First-principles data

formula; space group; functional; E_form [eV atom⁻¹]
triclinic C₁₈H₁₀F₁₂I₂N₂; No. 2; r²SCAN+rVV10; -0.58
monoclinic C₂₄H₂₆Cl₁₄N₄Si; No. 12; r²SCAN+rVV10; -0.17
C4H18CaCl2O8; C2/c; r²SCAN+rVV10; -0.97
Hg2GeS4; I-42m; r²SCAN+rVV10; -0.29